Simulation summary

When the O atom (of those within 4 Å) whose 1s level changes most at an O vacancy (charge +2) in amorphous ternary oxide containing indium and gallium in a mole ratio of 2 to 1 is calculated with HSE06 ΔSCF on r2SCAN geometries (remark: not checked against measurements; a learned potential made the glass; some sites aren't minima in HSE06; some sites include a lasting rearrangement of the glass), the 1σ spread of the O 1s core-level binding-energy shift over 35 sites is 0.44 eV.